compound  symmetry  case  theory  remark  result
Bi₂WO₆  Aea2, No. 41  Ti_W defect, on 1 of 4 sublattice sites  DFT-r2SCAN  doubtful: the cell isn't fully relaxed  substitution energy 1.3 eV
TaAu₅  P4/mmm, No. 123  -  DFT-PBEsol  -  density of states within about 0.2 eV of the Fermi level 0.478 states/eV per atom; shear modulus (Hill average) 40.54 GPa; Young's modulus (Hill average) 113.3 GPa; elastic constant C11 237.5 GPa; elastic constant C12 146.5 GPa; elastic constant C13 168.2 GPa
Rh₂CoAl₃  P4/mmm, No. 123  (110) surface plane, thickness t = 8.3 Å  DFT-PBEsol  -  surface energy 2.2 J/m2
SrCaNH  Imma, No. 74  -  DFT-r2SCAN  -  mean distance from Ca to its 6 nearest neighbours 2.633 Å
fluorite-type HgF₂  -  (110) surface plane, thickness t = 9.8 Å  r2SCAN+SOC  -  ionization energy 7.4 eV
W₅Mo₄  I4/mmm, No. 139  -  MACE-MPA-0 (machine-learned potential)  -  formation energy 0.0 eV/atom
RuCoNi2  R-3m  -  PET-OMat-S (machine-learned potential)  -  elastic constant C44 94.35 GPa; Poisson's ratio (Hill average) 0.292; longitudinal speed of sound in a polycrystal 6.010 km/s; transverse speed of sound in a polycrystal 3.255 km/s; elastic Debye temperature 475.4 K
Li3LaNb4O12  Im-3  -  DFT (LDA)  -  density of states within about 0.4 eV of the Fermi level 0.193 states/eV per atom
Co₂PdNi₃  C2/m, No. 12  -  PET-OMat-S (machine-learned potential)  -  volume 12 Å³/atom
HgSnAs₂  I4̄2d, No. 122  Hg_As⁰ defect, vs. pure elements, 32 atoms/cell  PET-MAD-S 1.6 (machine-learned potential)  -  formation energy 1.2 eV
K₂Y₄Cu₄Se₉  C2/m, No. 12  V_Cu⁰ defect (5-fold site), 38-site supercell  DFT-HSE06  -  calculated widest gap near the Fermi level 1.516 eV; calculated gap between filled and empty levels 0.000 eV
LiZrPtGa  F4̄3m, No. 216  -  PET-OMAD-S+D3(BJ) (machine-learned potential)  -  bulk modulus 149 GPa
MgPt₅Pd₂  I4/mmm, No. 139  (100) surface plane, thickness t = 3.9 Å  r2SCAN+SOC  -  work function 5.1 eV
wolframite-type MgWO4  P2/c  Cu substituting for Mg, 1 in 4  DD-RSH-CAM  -  calculated gap between filled and empty levels 6.093 eV; net spin moment of the cell 1 μB; largest spin moment on one atom 0.915 μB
CaGaI₃  C2/m, No. 12  (110) surface plane, thickness t = 6.5 Å  DFT-r2SCAN  -  mean distance to the nearest neighbour 2.990 Å; distance between the film's outermost nuclei 6.287 Å; shortest distance between two atoms 2.872 Å
Ir₄InSe₈  F4̄3m, No. 216  (001) surface plane, thickness t = 15.9 Å  MS-PBEl  -  work function 5.0 eV